* MgO, point defect Co_Mg, total magnetic moment 0 μB for q = +1 and 1 μB for q = 0, metastable configuration at q = 0: HSE (remark: the spin is unsure; a lower electronic state was found; such energies were too low in their lab check) vertical PL energy, conduction band electron captured by the defect at q = +1 2.40 eV, E_opt (vertical), electron photoionization to the conduction band from charge 0 5.56 eV, vertical luminescence energy for valence-band hole capture, initial defect charge 0 0.98 eV, optical ionization energy (vertical) for hole detrapping from charge +1 4.14 eV
* 4H-SiC in No. 186, Mg_Si–C_i, k-type Si site, M = 0 μB (q = +2), M = 1 μB (q = +1), metastable structure at q = +1: HSE (remark: the same atoms are lower as another defect; such energies were too low in their lab check) vertical PL energy, conduction band electron captured by the defect at q = +2 1.63 eV, E_opt (vertical), electron photoionization to the conduction band from charge +1 2.69 eV, vertical luminescence energy for valence-band hole capture, initial defect charge +1 0.45 eV, optical ionization energy (vertical) for hole detrapping from charge +2 1.51 eV
* monoclinic HfO2 in No. 14, Al_Hf–V_O, O site with 4 Hf ligands, mean bond length 2.20 Å, net spin moment 1 μB when the charge is 0 and 0 μB when it is -1, metastable geometry at charge 0: HISS (remark: the host also self-traps holes; such values missed their lab check) vertical luminescence energy for valence-band hole capture, initial defect charge -1 3.74 eV, optical ionization energy (vertical) for hole detrapping from charge 0 5.87 eV
* Si, Au_Si–Sn_Si, μ_tot(q = +1) = 2 μB, μ_tot(q = 0) = 1 μB: r²SCAN (remark: the spin is unsure; a lower electronic state was found; such energies were too low in their lab check) vertical PL energy, conduction band electron captured by the defect at q = +1 0.50 eV, E_opt (vertical), electron photoionization to the conduction band from charge 0 0.71 eV, vertical luminescence energy for valence-band hole capture, initial defect charge 0 0.06 eV, optical ionization energy (vertical) for hole detrapping from charge +1 0.27 eV
* β-Ga2O3 in No. 12, Ti_Ga–V_O, with the Ga site 6-coordinated by O (⟨d⟩ = 2.00 Å) and the O site 4-coordinated by Ga (⟨d⟩ = 2.01 Å), net spin moment 0 μ_B at q = +3, 1 μ_B at q = +2: HSE (remark: one charge is never the lowest (negative U); the pair isn't bound at some charges; such energies were too low in their lab check) vertical PL energy, conduction band electron captured by the defect at q = +3 0.24 eV, E_opt (vertical), electron photoionization to the conduction band from charge +2 2.41 eV
* GaN, Mg_Ga–V_Ga, total magnetic moment 0 μB for q = 0 and 1 μB for q = -1, metastable configuration at q = -1: r²SCAN (remark: the spin is unsure; a lower electronic state was found; such energies were too low in their lab check) vertical PL energy, conduction band electron captured by the defect at q = 0 0.18 eV, E_opt (vertical), electron photoionization to the conduction band from charge -1 1.91 eV, vertical luminescence energy for valence-band hole capture, initial defect charge -1 0.46 eV, optical ionization energy (vertical) for hole detrapping from charge 0 2.18 eV
* α-quartz SiO2 in P3221, interstitial B, net spin 1 μB at charge 0 and 0 μB at charge -1, in a metastable form at charge 0: DD-r²SCAN (remark: one charge is never the lowest (negative U); such values missed their lab check) vertical PL energy, conduction band electron captured by the defect at q = 0 2.21 eV, E_opt (vertical), electron photoionization to the conduction band from charge -1 6.12 eV, vertical luminescence energy for valence-band hole capture, initial defect charge -1 4.46 eV, optical ionization energy (vertical) for hole detrapping from charge 0 8.37 eV
* monoclinic ZrO2 in P21/c, Au on Zr's site, net spin 1 μB at charge +2 and 0 μB at charge +1, in a metastable form at charge +1: HISS (remark: such values missed their lab check) vertical PL energy, conduction band electron captured by the defect at q = +2 3.92 eV
* cubic In2O3, H_i–O_i, total magnetic moment 1 μB for q = +2 and 0 μB for q = +1, metastable configuration at q = +1: HSE (remark: the pair isn't bound at some charges; such energies were too low in their lab check) vertical PL energy, conduction band electron captured by the defect at q = +2 0.39 eV
* α-Al2O3 in R-3c, Co on Al's site, net spin 0 μB at charge 0 and 1 μB at charge -1, in a metastable form at charge -1: HISS (remark: a lower electronic state was found; such values missed their lab check) vertical PL energy, conduction band electron captured by the defect at q = 0 3.64 eV, E_opt (vertical), electron photoionization to the conduction band from charge -1 6.86 eV, vertical luminescence energy for valence-band hole capture, initial defect charge -1 2.59 eV, optical ionization energy (vertical) for hole detrapping from charge 0 5.80 eV
* AlN, point defect Cr_Al, μ_tot(q = +1) = 2 μB, μ_tot(q = 0) = 3 μB: r²SCAN (remark: such energies were too low in their lab check) vertical PL energy, conduction band electron captured by the defect at q = +1 1.85 eV, E_opt (vertical), electron photoionization to the conduction band from charge 0 3.46 eV, vertical luminescence energy for valence-band hole capture, initial defect charge 0 1.45 eV, optical ionization energy (vertical) for hole detrapping from charge +1 3.06 eV
* InGaZnO4 in P2/m, Si on Ga's site next to a vacancy of In, with its cations ordered, on the In site with 6 O neighbours at a mean 2.19 Å, net spin 2 μB at charge 0 and 1 μB at charge -1: DD-r²SCAN (remark: one charge is never the lowest (negative U); the same atoms are lower as another defect; such values missed their lab check) vertical PL energy, conduction band electron captured by the defect at q = 0 1.10 eV, E_opt (vertical), electron photoionization to the conduction band from charge -1 3.56 eV, vertical luminescence energy for valence-band hole capture, initial defect charge -1 0.52 eV, optical ionization energy (vertical) for hole detrapping from charge 0 2.99 eV
* c-BAs, point defect Ge_B, μ_tot(q = +1) = 0 μB, μ_tot(q = 0) = 1 μB: DD-r²SCAN (remark: such values missed their lab check) vertical PL energy, conduction band electron captured by the defect at q = +1 0.06 eV, E_opt (vertical), electron photoionization to the conduction band from charge 0 0.11 eV, vertical luminescence energy for valence-band hole capture, initial defect charge 0 1.77 eV, optical ionization energy (vertical) for hole detrapping from charge +1 1.82 eV
* ZnO, vanadium replacing Zn, μ_tot(q = +3) = 0 μB, μ_tot(q = +2) = 1 μB: DD-r²SCAN (remark: such values missed their lab check) vertical PL energy, conduction band electron captured by the defect at q = +3 1.20 eV, optical ionization energy (vertical) for hole detrapping from charge +3 2.14 eV
* β-Si3N4 in No. 176, B_Si–C_N, 3-fold Si-coordinated N site, mean distance 1.73 Å, total magnetic moment 1 μB for q = +1 and 0 μB for q = 0: HSE (remark: such energies were too low in their lab check) vertical PL energy, conduction band electron captured by the defect at q = +1 3.03 eV, optical ionization energy (vertical) for hole detrapping from charge +1 2.74 eV
* GaP, point defect P_i, total magnetic moment 0 μB for q = +1 and 1 μB for q = 0, metastable configuration at q = 0: DD-r²SCAN (remark: such values missed their lab check) vertical PL energy, conduction band electron captured by the defect at q = +1 0.39 eV, E_opt (vertical), electron photoionization to the conduction band from charge 0 1.31 eV, vertical luminescence energy for valence-band hole capture, initial defect charge 0 1.04 eV, optical ionization energy (vertical) for hole detrapping from charge +1 1.96 eV